{"compound": "Cd3ZnSe4 (cadmium zinc selenide)", "space_group": "#215", "system": "Li_Zn, site fraction 1/4", "method": "rMS-RPBEl", "remark": "doubtful: it includes the strain energy of another functional's geometry", "substitution energy [eV]": 0.02}
{"compound": "Nb3CrAl2C2 (niobium chromium aluminum carbide)", "space_group": "#156", "system": "Sn_Al (15-fold site), site fraction 1/8", "method": "PBEsol", "substitution energy [eV]": 0.27}
{"compound": "HfZr5N6", "space_group": "P-6m2", "system": "Pb substituting for Zr (site 1 of 3), 1 in 20", "method": "r2SCAN+SOC", "substitution energy [eV]": 7.31}
{"compound": "Ga4NPAs2", "space_group": "#25", "system": "Sb_N, site fraction 1/4", "method": "r²SCAN", "substitution energy [eV]": -0.19}
{"compound": "strontium scandate (SrSc2O4)", "space_group": "#63", "system": "Lu_Sc, site fraction 1/12", "method": "PET-OMat-S+D3(BJ) (machine-learned potential)", "substitution energy [eV]": -0.26}
{"compound": "Zr5BN4", "space_group": "#87", "system": "Ti_Zr (next to 1 B and 5 N), site fraction 1/15", "method": "PBEsol", "substitution energy [eV]": 0.50}
{"compound": "Nb3Cr3C", "space_group": "Fd-3m", "system": "W substituting for Cr (6-fold site), 1 in 12", "method": "r²SCAN", "substitution energy [eV]": -0.20}
{"compound": "Ti-Rh-Co compound TiRhCo4", "space_group": "#216", "system": "Mg_Ti, site fraction 1/4", "method": "BLYP", "remark": "doubtful: it includes the strain energy of another functional's geometry", "substitution energy [eV]": 0.91}
{"compound": "HfNi2Si2 (hafnium nickel silicide)", "space_group": "#139", "system": "Cd_Hf, site fraction 1/5", "method": "SevenNet-l3i5 (machine-learned potential)", "substitution energy [eV]": 2.58}
{"compound": "MgRuIrGe (magnesium ruthenium iridium germanide)", "space_group": "#216", "system": "Ca_Mg, site fraction 1/8", "method": "MACE-MPA-0 (machine-learned potential)", "substitution energy [eV]": 0.98}
{"compound": "Ti-Ni compound Ti2Ni", "space_group": "#227", "system": "substitutional vanadium on the Ti site (6-fold site), site fraction 1/16", "method": "LDA", "remark": "doubtful: it includes the strain energy of another functional's geometry", "substitution energy [eV]": 0.17}
{"compound": "SnGe9Si2", "space_group": "#115", "system": "In_Sn, site fraction 1/4", "method": "LDA", "remark": "doubtful: it includes the strain energy of another functional's geometry", "substitution energy [eV]": 0.13}
{"compound": "HfWSi2C4", "space_group": "#156", "system": "In_Si (site 1 of 2), site fraction 1/8", "method": "r²SCAN", "substitution energy [eV]": 2.56}
{"compound": "Zr3Ti2Sb3", "space_group": "P63/mcm", "system": "V substituting for Ti, 1 in 8", "method": "MACE-MPA-0 (machine-learned potential)", "substitution energy [eV]": 1.01}
{"compound": "CrPt4PdP (chromium platinum palladium phosphide)", "space_group": "#123", "system": "Ni_Pt, site fraction 1/16", "method": "SevenNet-0 (machine-learned potential)", "substitution energy [eV]": -0.15}
{"compound": "Cu-Sn compound CuSn2", "space_group": "#225", "system": "Ga_Sn, site fraction 1/16", "method": "r²SCAN", "remark": "doubtful: it includes the strain energy of another functional's geometry", "substitution energy [eV]": -0.10}
{"compound": "Nb-Mo-Cu-Al compound Nb3Mo3CuAl", "space_group": "#146", "system": "Au_Cu, site fraction 1/4", "method": "HSE06", "substitution energy [eV]": -0.72}
{"compound": "MoAl4", "space_group": "Cm", "system": "Sn substituting for Mo (10-fold site), 1 in 6", "method": "r2SCAN+SOC", "remark": "doubtful: it includes the strain energy of another functional's geometry", "substitution energy [eV]": 3.01}
{"compound": "cubic perovskite barium stannate", "system": "Ru_Sn, site fraction 1/8", "method": "HSE06", "remark": "doubtful: it includes the strain energy of another functional's geometry", "substitution energy [eV]": 2.34}
{"compound": "Bi2OS2", "space_group": "#72", "system": "Sb_Bi, site fraction 1/12", "method": "r2SCAN+rVV10", "substitution energy [eV]": 0.20}
{"compound": "Sc-Pd-Au-Ga compound Sc4Pd2AuGa", "space_group": "#166", "system": "Zn_Ga, site fraction 1/4", "method": "PBEsol", "substitution energy [eV]": 0.58}
{"compound": "infinite-layer SrCuO2", "space_group": "#123", "system": "Pb_Sr, site fraction 1/8", "method": "LDA", "remark": "doubtful: it includes the strain energy of another functional's geometry", "substitution energy [eV]": 4.18}
{"compound": "wurtzite-stannite Cu2ZnGeS4", "space_group": "Pmn21", "system": "Ag substituting for Cu, 1 in 8", "method": "LDA", "remark": "doubtful: it includes the strain energy of another functional's geometry", "substitution energy [eV]": 0.68}
{"compound": "Mn-Pd-Au compound MnPd9Au2", "space_group": "#123", "system": "Pt_Au, site fraction 1/8", "method": "PBEsol", "substitution energy [eV]": 0.21}